{"formula": "3C-SiC", "sg": "F-43m", "case": "B on C's site next to B on C's site, in its lowest form at each charge", "xc": "DFT-HSE06", "remark": "not checked against measurements", "relaxation volume in charge state 0 [Å^3]": 8.4, "(dE_f/dε_∥)_min over orientations, (001) biaxial strain, tension positive, q = 0 [meV/%]": -241, "biaxial strain coefficient of the defect formation energy ((001) plane, tensile positive), highest value over all orientations, charge state 0 [meV/%]": 0, "lowest slope of formation energy vs. tensile strain among defect orientations, uniaxial stress along [110], charge 0 [meV/%]": -133, "rate of change of the formation energy with uniaxial-stress tensile strain along [110], q = 0, highest value over orientations [meV/%]": 133}